Compound, Case, Theory, Remark, Result
amorphous SiO2 surface bearing 4.1 OH groups per nm², "reaction C4H7O2* + H* → C3H8 + CO2* at a full inhibitor layer of butanoic acid (bound by nPrCOOH + OH* → C4H7O2* + H2O; 3.4 per nm²), 1.45 nm² cell", transition-state theory on rev-vdW-DF2//r2SCAN+rVV10, r2SCAN+rVV10 missed its lab check on layers' densities and losses; a higher saddle may lie on the way; one patch of a glass that a learned potential made; the loss may only thin the layer; the slab has a lower form; with estimated vibrations, "log10(net TOF / s⁻¹) at 150 °C, without competing reactions -27.2; log10(net TOF / s⁻¹) at 250 °C, without competing reactions -19.4; log10(net TOF / s⁻¹) at 350 °C, without competing reactions -14.1; log10(net TOF / s⁻¹) at 450 °C, without competing reactions -10.3"
a-Si3N4 slab terminated by NH2 (4.3 nm⁻²) and NH (4.3 nm⁻²), "reaction RuO4 → RuO4* (in which the surface's Si-N bond parts) at a full inhibitor layer of butylamine (bound by BuNH2 → C4H11N*; 1.7 per nm²), 1.16 nm² cell, gas at 10 Pa", transition-state theory on optB88-vdW//r2SCAN+rVV10, "not checked against measurements; from a constrained structure, not a true saddle; its edge-sharing tetrahedra may be unusually reactive; one patch of a glass that a learned potential made; the adsorbed precursor is ionized, so this holds only at about one per cell; the final products' energy is unknown; the slab has a lower form; with estimated vibrations", "log10(net TOF / s⁻¹) at 150 °C, without competing reactions -39.7; log10(net TOF / s⁻¹) at 250 °C, without competing reactions -29.9; log10(net TOF / s⁻¹) at 350 °C, without competing reactions -24.3"
bare TiN(100), "reaction MoO2Br2 → MoO2Br* + Br*, 1.16 nm² cell, gas at 10 Pa", transition-state theory on r2SCAN+rVV10, "this method missed its lab check on sticking probabilities; the product can fall back, so it assumes a further step that takes 1 s", "log10(net TOF / s⁻¹) at 150 °C, without competing reactions -5.9; log10(net TOF / s⁻¹) at 250 °C, without competing reactions -4.6; log10(net TOF / s⁻¹) at 350 °C, without competing reactions -3.8; log10(net TOF / s⁻¹) at 450 °C, without competing reactions -3.2"
clean ruthenium (0001) surface, "reaction Ru(EtCp)(NC4H4) → C11H12NRu* + H* (by C-H scission; Ru(EtCp)(NC4H4) = (ethylcyclopentadienyl)(pyrrolyl)ruthenium) at a full inhibitor layer of butanethiol (bound by BuSH → C4H9S* + ½ H2; 5.7 per nm²), 1.57 nm² cell, gas at 10 Pa", transition-state theory on rev-vdW-DF2//r2SCAN+rVV10, "not checked against measurements; from a constrained structure, not a true saddle; the final products' energy is unknown; the inhibitors move aside, over an unknown barrier; with estimated vibrations", "log10(net TOF / s⁻¹) at 150 °C, without competing reactions -63.1; log10(net TOF / s⁻¹) at 250 °C, without competing reactions -51.3; log10(net TOF / s⁻¹) at 350 °C, without competing reactions -43.3"
amorphous HfO2 surface bearing 6.7 OH groups per nm², "reaction MoO2Cl2 → MoO2Cl* + Cl* at a full inhibitor layer of (dimethylamino)trimethylsilane (bound by SiMe3(NMe2) + H* → SiC3H9* + C2H7N; 2.5 per nm²), 1.19 nm² cell, gas at 10 Pa", transition-state theory on HSE06-D3(BJ)//r2SCAN+rVV10, "not checked against measurements; in the adsorbed product the ligand only bridges to the surface; one patch of a glass that a learned potential made; the product can fall back, so it assumes a further step that takes 1 s; with estimated vibrations", "log10(net TOF / s⁻¹) at 250 °C, without competing reactions -7.3; log10(net TOF / s⁻¹) at 400 °C, without competing reactions -8.6; log10(net TOF / s⁻¹) at 550 °C, without competing reactions -9.5"
clean tungsten (110) surface, "reaction [CHO2]* + HfCp(NMe2)3 → NMe2* + [CHO2]Hf(C5H5)(NMe2)2* (HfCp(NMe2)3 = (cyclopentadienyl)tris(dimethylamido)hafnium) at a full inhibitor layer of HCOOH (bound by HCOOH → CHO2* + ½ H2; 7.4 per nm²), 1.48 nm² cell, gas at 10 Pa", transition-state theory on optB88-vdW//r2SCAN+rVV10, "not checked against measurements; from a constrained structure, not a true saddle; the final products' energy is unknown; with estimated vibrations", "log10(net TOF / s⁻¹) at 150 °C, without competing reactions -55.3; log10(net TOF / s⁻¹) at 250 °C, without competing reactions -46.1; log10(net TOF / s⁻¹) at 350 °C, without competing reactions -39.8"
clean molybdenum (110) surface, "reaction GaMe3 → GaMe2* + Me* (GaMe3 = trimethylgallium) at a full inhibitor layer of (dimethylamino)trimethylsilane (bound by SiMe3(NMe2) → SiC5H14N* + ½ H2; 2.0 per nm²), less one molecule per cell,, 1.54 nm² cell, gas at 10 Pa", transition-state theory on rev-vdW-DF2//r2SCAN+rVV10, "not checked against measurements; from a constrained structure, not a true saddle; the true top may be higher; with estimated vibrations", "log10(net TOF / s⁻¹) at 150 °C, without competing reactions 4.4; log10(net TOF / s⁻¹) at 250 °C, without competing reactions 4.3; log10(net TOF / s⁻¹) at 350 °C, without competing reactions 4.3"
amorphous Al2O3 surface bearing 7.2 OH groups per nm², "reaction O-H* + MoOCl4 → O-MoOCl3* + HCl at a full inhibitor layer of acetic acid (bound by AcOH + OH* → C2H3O2* + H2O; 5.4 per nm²), 1.11 nm² cell, gas at 10 Pa", transition-state theory on r2SCAN+rVV10, not checked against measurements; one patch of a glass that a learned potential made; the reference layer relaxed to a lower form; the slab has a lower form; with estimated vibrations, "log10(net TOF / s⁻¹) at 250 °C, without competing reactions -19.9; log10(net TOF / s⁻¹) at 400 °C, without competing reactions -15.6; log10(net TOF / s⁻¹) at 550 °C, without competing reactions -12.8"
clean copper (111) surface, "reaction [C8H20NSi]* + HfCl4 → Cl* + [C8H20NSi]HfCl3* at a full inhibitor layer of butyl(dimethylamino)dimethylsilane (bound by SiMe2(nBu)(NMe2) → SiC8H20N* + ½ H2; 1.3 per nm²), 1.48 nm² cell, gas at 10 Pa", transition-state theory on optB88-vdW//r2SCAN+rVV10, "not checked against measurements; the product can fall back, so it assumes a further step that takes 1 s; with estimated vibrations", "log10(net TOF / s⁻¹) at 150 °C, without competing reactions -15.8; log10(net TOF / s⁻¹) at 250 °C, without competing reactions -15.1; log10(net TOF / s⁻¹) at 350 °C, without competing reactions -14.6"
amorphous TiO2 surface bearing 4.1 OH groups per nm², "reaction O-[C4H12NSi]* + MoCl5 → O-MoCl4* + [C4H12NSi]Cl* at a full inhibitor layer of bis(dimethylamino)dimethylsilane (bound by SiMe2(NMe2)2 + H* → SiC4H12N* + C2H7N; 2.0 per nm²), less one molecule per cell,, 1.46 nm² cell, gas at 10 Pa", transition-state theory on HSE06-D3(BJ)//r2SCAN+rVV10, "not checked against measurements; an unconfirmed saddle; one patch of a glass that a learned potential made; the product can fall back, so it assumes a further step that takes 1 s; with estimated vibrations", "log10(net TOF / s⁻¹) at 250 °C, without competing reactions -5.2; log10(net TOF / s⁻¹) at 400 °C, without competing reactions -5.5; log10(net TOF / s⁻¹) at 550 °C, without competing reactions -7.0"